Simulation summary

At the DFT (r2SCAN) level, Ti<sub>5</sub>InAl<sub>4</sub> (P4/mmm, no. 123) shows a shear modulus of 71 GPa and a Young's modulus of 177 GPa.